First-principles data

Calculations on a (10-10)-oriented surface of rhombohedral ordered W1.5Mo1.5Al [R32] (6.0 Å slab) with PBEsol yield a DOS near EF (about ±0.2 eV) of 0.986 states/eV per atom.
Calculations on gallium on the tin site in orthorhombic Cu2HgSe4Sn [Pmn21] (1 of 4 replaced) with AM05 yield a calculated widest band gap in the vicinity of the Fermi level of 0.421 eV and a calculated energy gap between occupied and unoccupied states of 0.000 eV. When undoped Cu2HgSe4Sn (tetragonal, I-42m) is measured, the band gap is 0.17 eV.
Calculations on selenium on the oxygen site (site 3 of 3) in triclinic Ba2LaO6Ru [P-1] (1 of 24 replaced) with r²SCAN (remark: not the ground state) yield a highest spin magnetic moment among all atomic sites of 1.810 μ_B.
With PBEsol, we obtain for PtAgCu2 [I4/mmm] a DOS near EF (about ±0.4 eV) of 0.314 states/eV per atom.
With SevenNet-0 (machine-learned potential), we obtain for the (100) surface of Sr2Zr2Sb2OF2 [I4/mmm] (8.6 Å film) a surface energy per unit area of 0.7 J m-2.
Calculations on cubic Ag3In8Zn [Pm-3m] with r²SCAN yield a cell parameter a of 6.578 angstrom, a ρ of 7.628 g/cm³, a ⟨dNN⟩ of 2.833 angstrom and a shortest interatomic distance of 2.825 angstrom.
Calculations on monoclinic Ge3In2N8Zn3 [Pm] with DD-r2SCANH yield a calculated widest band gap in the vicinity of the Fermi level of 1.458 eV and a calculated energy gap between occupied and unoccupied states of 1.458 eV.
Calculations on a neutral In-on-Al antisite (next to 4 Sb) in In2AlPSb2 [P3m1] (48-atom cell, from the pure elements) with PBEsol yield a defect formation enthalpy ΔHf of 0.2 eV.
With r²SCAN, we obtain for a neutral Al-on-As antisite (site 2 of 3) in Ga5AlAs3Sb3 [Pm] (24-atom cell, from the pure elements) (remark: doubtful) a defect formation enthalpy ΔHf of 2.0 eV.
Calculations on a (100)-oriented surface of orthorhombic BiIrS [Pca21] (12.3 Å slab) with r2SCAN+rVV10+SOC yield an ionization energy of 4.6 eV.
With r²SCAN, we obtain for manganese on the niobium site (site 3 of 3) in monoclinic Mo6Nb5Ta [C2/m] (1 of 10 replaced) a substitution energy of 1.3 eV.
Calculations on gallium on the germanium site (5-fold site) in tetragonal Ge2Ni2Zr [P4/nmm] (1 of 16 replaced) with MACE-MPA-0 (machine-learned potential) yield a substitution energy of 0.4 eV.
With PET-OMAD-S (machine-learned potential), we obtain for HfV2Ga4 [I4/mmm] a mean atomic volume of 15 A^3/atom.
With r2SCAN+D3(BJ)-ATM, we obtain for a (001)-oriented surface of orthorhombic Lu2O5Ti [Cmcm] (5.1 Å slab) a CBM depth below vacuum of 1.4 eV.
Calculations on rhombohedral Al3As2InSb2 [R3m] with r²SCAN yield a mean atomic volume of 28 A^3/atom.
With MACE-MPA-0 (machine-learned potential), we obtain for HfCo2Ga [P63/mmc] a heat of formation of -0.4 eV per atom.